First-principles data

1. Ga3AlP4 (P-43m), Ti on Al's site, an ordered alloy: r²SCAN Bader charge of the Ti atom in charge state +1 1.65 e, Bader charge of the Ti atom in charge state 0 1.53 e, Bader charge of the Ti atom in charge state -1 1.36 e